DFT results

Formula	Symmetry	System	Functional	Remark	Result
Ga3AlSiO8	Cm	-	r2SCAN	-	average volume per atom 10.2 Å3/atom
GaAl3PAs3	Amm2	+3% biaxial strain in the (001) plane	GFN1-xTB (tight binding)	-	E_strained − E_unstrained 9.701 meV per atom; mean in-plane stress σ∥ (positive = tensile) 2.254 GPa
ZnRb4P2	R-3m	-	HSE06	-	average volume per atom 38.9 Å3/atom
ZnPtLa2Si2	P-6m2	-	r2SCAN	-	N(E) within ~0.2 eV of EF 0.727 states/eV per atom; Drude ħω_p (rms average over x, y and z) 2.474 eV; intraband plasma frequency ωp (E ∥ ab) 2.817 eV; ħω_p,c 1.575 eV; directionally averaged resistivity–mean free path product 21.91 10⁻¹⁶ Ω m²; ρλ figure of merit for basal-plane transport 18.09 10⁻¹⁶ Ω m²
BiGaO2S	P4mm	-	BEEF-vdW	-	frequency of the lowest Γ-point optical mode (negative values denote imaginary frequencies) 97.84 cm-1
Zn2BaGe2	I4/mmm	-	PBEsol	-	average volume per atom 20.9 Å3/atom
MnNbRb2F6	Fm-3m	-	TPSSh	-	largest atomic spin magnetic moment 4.602 μB
MoZnAl2	I-4m2	-	PBEsol	-	VRH shear modulus G 107.2 GPa; Young's modulus (Voigt–Reuss–Hill average) 259.9 GPa; elastic stiffness coefficient c11 262.4 GPa; elastic stiffness coefficient c12 133.8 GPa; elastic stiffness coefficient c13 66.23 GPa; elastic stiffness coefficient c33 296.6 GPa
YLuAgO2	I4mm	-	HISS	-	N(E) within ~0.4 eV of EF 0.145 states/eV per atom; maximum phonon frequency at Γ (simulation cell) 622.7 cm-1
Ru3WN4	Pmm2	-	LDA	doubtful: it includes the strain energy of another functional's geometry	E_form -0.19 eV atom⁻¹
Co3Fe2Ge	P-3m1	-	PBEsol	-	magnetic moment 1.62 μ_B/atom
ZnRu6Si	P4/mmm	-	PBEsol+SOC	-	computed band gap 0.00 eV
MoMgSrBaO6	F-43m	-	PBEsol	-	CBM effective mass 1.02 m0
AlSiCN	P3m1	(11-20)-plane biaxial strain: -3%	PBEsol	without LO-TO splitting	ω_max(Γ) 834 cm-1
Ni2V3	I4/mmm	uniaxially strained by +1% along [001]	HSE06	-	computed band gap 0.00 eV
Pb2HfSnO6	R3	-	r2SCAN	-	E_form -2.15 eV atom⁻¹